Computed values

## reaction H2* + Cl* → HCl* + H* on Ru(0001) precovered with 6.9 Cl per nm², 1.02 nm² cell
rev-vdW-DF2 results
remark: not checked against measurements; an adsorbed state may be short-lived
reaction energy E_rxn, non-interacting separate adsorbates: 0.20 eV